monoclinic Nb4Hf2C3S3 in C2/c, monoclinic by DFT-r2SCAN => cell volume per atom 14.2 Å^3/atom
triclinic V2ZnTe2O10 in P-1, triclinic by DFT-r2SCAN => cell volume per atom 12.0 Å^3/atom
monoclinic AuI2 in C2/m, monoclinic by r2SCAN+rVV10 => cell volume per atom 34.7 Å^3/atom
orthorhombic In2Ba3Ge2 in Immm, orthorhombic by DFT-r2SCAN => cell volume per atom 34.7 Å^3/atom